rev-vdW-DF2 run on SiGeS2Se2 [Imma] (remark: doubtful) finished: hole mass (harmonic mean over directions) = 1.081 m_e